{"formula": "CdPb₃Te₄", "sg": "Imma, No. 74", "xc": "DFT-PBEsol", "E_form [eV/atom]": -0.3}
{"formula": "HfO₄Sn", "sg": "P4̄2₁m, No. 113", "xc": "DFT-PBE", "E_form [eV/atom]": -2.5}
{"formula": "FeN₂RbSc", "sg": "P4̄m2, No. 115", "xc": "DFT-PBEsol", "remark": "not the ground state; doubtful: it includes the strain energy of another functional's geometry", "E_form [eV/atom]": -0.5}
{"formula": "ordered KCl₀.₅I₀.₅", "sg": "R3̄m, No. 166", "xc": "DFT (LDA)", "E_form [eV/atom]": -1.9}